1. 2H-WSe2 (P63/mmc), -2.25% biaxial strain in the (0001) plane, other dimensions held: PBE+D3(BJ) lowest optical phonon at the zone centre (negative if imaginary) 29.99 cm⁻¹